Computed values

Calculations on CoAuZn2 [#123] with DFT-r2SCAN yield a G of 45.6 GPa, an E of 123 GPa, a ν of 0.35, a ρ of 11.7 g/cm^3, a bulk modulus −V(∂P/∂V) of 134 GPa and an elastic anisotropy index Aᵁ of 2.9.
Calculations on ScIrSi3 [#107] with DFT-r2SCAN yield a V/N of 16.2 A^3/atom.
With r2SCAN+U+rVV10, we obtain for Cs2TlMoCl6 [#225] an average Bader volume of Cs of 41.1 Å³, an average Bader volume of Tl of 27.8 Å³, an average Bader volume of Mo of 13.9 Å³ and an average Bader volume of Cl of 32.8 Å³.
With DFT-r2SCAN, we obtain for SrY5S6 [#12] a reflectivity at 450 nm of 16 %, a reflectivity at 550 nm of 71 %, a reflectivity at 633 nm of 83 % and a reflectivity at 650 nm of 85 %.
Calculations on Cs2NpV3F12 [#12] with r2SCAN+U yield a formation energy per atom of -3.33 eV/atom.
Calculations on Na2LiNpBr6 [#146] with r2SCAN+rVV10 yield a me* (DOS) of 23 m0, an effective density of states in the conduction band at 300 K of 2.8e+21 cm⁻³, an energy offset of the next same-spin conduction band of 0.10 eV, a separation between Ec↑ and Ec↓ of 0.79 eV, a hole effective mass of 21 m0 and a density of states effective mass of holes of 7.8 m0.
With r2SCAN+rVV10, we obtain for Cs3HoEr2Te6 [#12] an electron effective mass m* of 0.44 m0.
Calculations on Fe4AuAl5 [#123] with DFT-r2SCAN yield a bulk modulus B0 of 124 GPa.